OH-terminated amorphous HfO₂ (6.7 OH nm⁻²), reaction O-H* + GaCl3 → O-GaCl2* + HCl, 1.19 nm² cell by rev-vdW-DF2//r2SCAN+rVV10 (remark: not checked against measurements; one patch of a glass that a learned potential made) -> ΔEr for non-interacting reactants going to non-interacting products -0.62 eV
bare W(110) surface, reaction Hf(NMe2)4 → Hf(NMe2)3* + NMe2* (Hf(NMe2)4 = tetrakis(dimethylamido)hafnium) at a full inhibitor layer of (dimethylamino)dimethyl(octyl)silane (bound by SiMe2(nOct)(NMe2) → SiC11H26N* + CH3*; 1.3 per nm²), 1.48 nm² cell by rev-vdW-DF2//r2SCAN+rVV10 (remark: not checked against measurements; a product has no bond to the surface, and might desorb; includes a rearrangement of the surface; the inhibitors move aside, over an unknown barrier) -> reaction energy from the separated reactants to the adsorbed products 0.00 eV
pristine (100) surface of TiN, reaction C8H11O2Si* + H2 → C8H12O2Si + H* at a full inhibitor layer of trimethoxy(phenyl)silane (bound by SiPh(OMe)3 → SiC8H11O2* + CH3O*; 1.1 per nm²), 1.78 nm² cell by r2SCAN+rVV10 (remark: this method missed its lab check on layers' densities and losses; other bonds change too) -> ΔEr for non-interacting reactants going to non-interacting products 2.52 eV
amorphous Al2O3 with 7.2 OH per nm², reaction MoCl5 → MoCl4* + Cl* at a full inhibitor layer of (dimethylamino)dimethyl(3,3,3-trifluoropropyl)silane (bound by SiMe2(C2H4CF3)(NMe2) + H* → SiC5H10F3* + C2H7N; 1.8 per nm²), 1.11 nm² cell by HSE06-D3(BJ)//r2SCAN+rVV10 (remark: not checked against measurements; a product has no bond to the surface, and might desorb; a surface atom is drawn up, over an unknown barrier; one patch of a glass that a learned potential made; other bonds change too; the slab has a lower form) -> reaction energy from the separated reactants to the adsorbed products -1.76 eV
Ru(0001), with a quarter layer of O in hcp hollows (2×2), reaction Hf(OtBu)4 → C16H35HfO4* + H* (by C-H scission, on the surface's metal atoms; Hf(OtBu)4 = tetrakis(tert-butoxo)hafnium), 1.76 nm² cell by optB88-vdW//r2SCAN+rVV10 (remark: not checked against measurements; other bonds change too) -> reaction energy from the separated reactants to the adsorbed products, with the surface annealed -1.74 eV
OH-terminated amorphous SiO₂ (4.1 OH nm⁻²), reaction [C7H5O2]* + MoO2Cl2 → Cl* + [C7H5O2]MoO2Cl at a full inhibitor layer of benzoic acid (bound by PhCOOH + OH* → C7H5O2* + H2O; 3.4 per nm²), less one molecule per cell,, 1.45 nm² cell by rev-vdW-DF2//r2SCAN+rVV10 (remark: not checked against measurements; one patch of a glass that a learned potential made; the slab has a lower form) -> ΔEr for non-interacting reactants going to non-interacting products 0.62 eV
Cu(100) with 0.5 ML Cl in fourfold hollows, c(2×2), reaction HfCl4 → HfCl4 (which only trades Cl with the surface, and is left with no bond to it), 1.01 nm² cell by RPBE//r2SCAN+rVV10 (remark: not checked against measurements; a product has no bond to the surface, and might desorb) -> reaction energy from the separated reactants to the adsorbed products 0.34 eV
bare Mo(110) surface, reaction MoF6 → MoF5* + F* at a full inhibitor layer of butanal (bound by butanal → C4H7O* + ½ H2; 5.9 per nm²), 1.54 nm² cell by rev-vdW-DF2//r2SCAN+rVV10 (remark: not checked against measurements; the inhibitors move aside, over an unknown barrier) -> reaction energy from the separated reactants to the adsorbed products -0.60 eV
hydroxylated (0001) surface of hexagonal La₂O₃ with 10.0 OH groups per nm², reaction Ru(tmm)(CO)3 → Ru(tmm)(CO)2* + CO (Ru(tmm)(CO)3 = tricarbonyl(trimethylenemethane)ruthenium), 1.20 nm² cell by optB88-vdW//r2SCAN+rVV10 (remark: not checked against measurements; other bonds change too; the slab has a lower form; the surface has many forms, and lower ones may exist) -> reaction energy from the separated reactants to the adsorbed products 0.48 eV, ΔEr for non-interacting reactants going to non-interacting products 0.67 eV, byproduct desorption energy, E_des 0.19 eV